Computed values

- LiZnBO<sub>3</sub> (No. 9): DFT (r2SCAN) splitting between the lowest and next conduction bands at the conduction band minimum 3.04 eV, minimum splitting between the top two valence bands near the VBM 0.23 eV, hole effective mass in the lightest direction 1.59 m0, m<sub>h</sub>* along the heaviest direction 32.05 m0, splitting between the spin-up and spin-down valence band maxima 0.00 eV, vertical energy spacing from the valence band edge to the next band below 0.38 eV
- zinc rhodium oxide (ZnRh<sub>2</sub>O<sub>4</sub>) (No. 227): DFT (r2SCAN) modulus of rigidity (G) 63 GPa, Young modulus 171 GPa
- Si<sub>3</sub>P<sub>4</sub> (No. 121), (110) surface plane: DFT (r2SCAN) surface energy γ 0.9 J/m2
- LaTh4N5 (I4/m), (001) surface: r²SCAN+rVV10 surface energy γ 1.2 J/m2
- Y5Nb2O12 (C2/m): r²SCAN+rVV10 modulus of rigidity (G) 74 GPa, Young modulus 192 GPa
- Co<sub>3</sub>AlSi<sub>5</sub> (No. 15), (11-1) surface plane, no spin: DFT (r2SCAN) work function φ 4.5 eV
- TlHgAsS<sub>3</sub> (No. 64), (001) surface plane: RPBE (remark: relaxed again to a c axis 22% longer than its try's) RPBE ΔE<sub>ads</sub>(*O) 1.59 eV, RPBE E<sub>ad</sub>(CO) 0.03 eV, ΔE(*O) − ΔE(*CO) (GGA-RPBE) 1.56 eV
- Gd3YTa12O36 (Cm): DFT (r2SCAN) computed electronic band gap 3.9 eV
- MoBe<sub>4</sub> (No. 139): DFT (r2SCAN) B<sub>0</sub> 171 GPa
- potassium bismuth tungstate (KBiW<sub>2</sub>O<sub>8</sub>) (No. 15): DFT (r2SCAN) calculated density 7.46 g/cm^3, formation energy ΔE<sub>cp</sub> relative to the most competing phases -13 meV atom⁻¹, E<sub>coh</sub> per atom 5.67 eV atom⁻¹; vs lab value: density 7.57 g/cm³ (single crystal)
- Ag2CdSiSe2S2 (C2), (100) surface: the study of adsorption in HSE06+D4 (starting from r²SCAN's structures) H adsorption energy (HSE06+D4) 1.66 eV
- MgCd<sub>3</sub>Se<sub>4</sub> (No. 121): hybrid DFT (HSE06) computed electronic band gap 2.0 eV